{"compound": "t-phase (P42/nmc) HfO₂ with La and Sc dopants on 6.25% and 6.25% of the cation sites and compensating vacancies on 3.12% of the O sublattice", "system": "fully relaxed Hf₂₈La₂Sc₂O₆₂ supercell, one special quasi-random structure", "method": "LDA", "remark": "not checked against measurements; the tetragonal cell is distorted, and is tetragonal only on average", "mean high-frequency relative permittivity": 5.14}
{"compound": "(CH₃)₃CN adlayer on Si-terminated Mo₅Si₃(110)", "system": "in-plane cell area 1.68 nm²", "method": "rev-vdW-DF2", "Φ at 0.6 adsorbates per nm² [eV]": 4.57, "average net Bader charge on each adsorbate at 0.6 nm^-2 [e]": -1.16, "Φ at 1.2 adsorbates per nm² [eV]": 4.26, "average net Bader charge on each adsorbate at 1.2 nm^-2 [e]": -1.17, "Φ at 1.8 adsorbates per nm² [eV]": 3.99, "average net Bader charge on each adsorbate at 1.8 nm^-2 [e]": -1.18}
{"compound": "pristine CoSi₂(111) terminated by a complete Si–Co–Si triple layer", "system": "C atom (in C2H6N; bonded to 3 H and N; one of 2 alike) of reacted Ta(NMe2)5 (split into C8H24N4Ta (on Co and Si) and C2H6N (on Si)), adsorbate coverage of 0.91 per nm²", "method": "PBEsol ΔSCF on r²SCAN+rVV10 geometries", "remark": "its lab check passed, but had no case like this; other products may be lower", "C 1s binding energy (referenced to the Fermi level, calibrated to one measured line) [eV]": 285.24}
{"compound": "amorphous HfO₂ with 6.7 OH per 100 Å² of surface", "system": "reaction Hf(NEtMe)4 → HfC12H32N4(H)* (in which the surface's O-H bond parts, with what it took from the surface in brackets; Hf(NEtMe)4 = tetrakis(ethylmethylamido)hafnium) at a full inhibitor layer of bis(dimethylamino)dimethylsilane (bound by SiMe2(NMe2)2 + H* → SiC4H12N* + C2H7N; 1.7 per nm²), A = 1.19 nm², P = 10 Pa", "method": "transition-state theory on HSE06-D3(BJ)//r²SCAN+rVV10", "remark": "not checked against measurements; a product has no bond to the surface, and might desorb; one patch of a glass that a learned potential made; the product can fall back, so it assumes a further step that takes 1 s; with estimated vibrations", "base-10 logarithm of the per-site net rate in s⁻¹ at 150 °C, assuming no competing reactions": -11.4, "base-10 logarithm of the per-site net rate in s⁻¹ at 250 °C, assuming no competing reactions": -13.1, "base-10 logarithm of the per-site net rate in s⁻¹ at 350 °C, assuming no competing reactions": -14.3}
{"compound": "initially bare Cu(100), after adsorbing 15.8 H per nm²", "system": "removal of one surface atom as CuH(g), 1.01 nm² cell", "method": "rev-vdW-DF2//r²SCAN+rVV10", "remark": "not checked against measurements; a rebuilt layer, which a real surface needn't reach; an upper bound", "E_removal (easiest site found, any ligands from the surface) [eV]": 2.85}
{"compound": "gas-phase dissociation HfF4(PH3)⁺ (in loosely held pieces) → HfF4⁺ + PH3", "method": "ωB97M-V//ωB97X-D3(BJ)", "remark": "not checked against measurements", "D(0 K) [eV]": 4.63}
{"compound": "zinc blende AlN co-doped with 4.17% Mg and 4.17% Zr on the cation sites", "system": "fully relaxed Al₄₄Mg₂Zr₂N₄₈ supercell, one special quasi-random structure", "method": "HSE06 on r²SCAN+rVV10 geometries", "remark": "this method missed its lab check", "calculated energy gap (counting any defect levels) [eV]": 3.44}
{"compound": "cyclo[CH₂CH₂CH₂CH₂CH]* on Hf/N-terminated HfN(100)", "method": "r²SCAN+rVV10//rev-vdW-DF2", "remark": "the same calculation in rev-vdW-DF2 missed its lab check; the program warned about an electronic state", "formation energy referenced to gas-phase CH₄ and H₂ [eV]": 3.36}
{"compound": "bare Si(100), with buckled dimers (p(2×2))", "system": "O atom (in Cl2OW; bonded to W, and to Si of the surface) of reacted WOCl4 (split into Cl2OW (on Si) and 2 × Cl (on Si)), coverage 0.85 per nm²", "method": "PBEsol ΔSCF on r²SCAN+rVV10 geometries", "remark": "its lab check passed, but had no case like this; other products may be lower; less sure, as electrons probably drifted into a level that the hole pulls down", "O 1s BE (vs. E_vac of the adsorbate-free surface, one-point calibration to experiment) [eV]": 536.73}
{"compound": "gas-phase dissociative ionization e⁻ + nPrCHO → CH2CH2CHO⁺ (much stretched) + CH3 + 2 e⁻", "system": "parent molecule: butanal", "method": "r²SCAN-D4//ωB97X-D3(BJ)", "remark": "DFT may falsely share the charge between the ion's pieces", "reaction threshold energy from thermochemistry at 0 K [eV]": 11.61}
{"compound": "Ru (ruthenium metal)", "space_group": "P6₃/mmc, No. 194", "system": "free-standing 0.64 nm thick (0001) film, slab of 3 atomic layers, ordered Cl adlayer (7.9 atoms/nm²) on the top surface, 300 K, transport along [112̄0]", "method": "PBEsol on rescaled r²SCAN geometries", "remark": "not checked against measurements; the adsorbed atoms are so close that they probably repel and overlap", "ballistic Landauer conductance per unit width at μ − EF = -0.2 eV [G₀/nm]": 11.0, "ballistic Landauer conductance per unit width at μ − EF = -0.1 eV [G₀/nm]": 11.8, "ballistic Landauer conductance per unit width at μ − EF = +0.1 eV [G₀/nm]": 12.1, "ballistic Landauer conductance per unit width at μ − EF = +0.2 eV [G₀/nm]": 12.3}
{"compound": "CH₃CH₂CH₂C/γ-TiAl(110) (Al-terminated)", "method": "RPBE//rev-vdW-DF2", "remark": "the same calculation in rev-vdW-DF2 missed its lab check", "formation energy referenced to gas-phase CH₄ and H₂ [eV]": 3.80}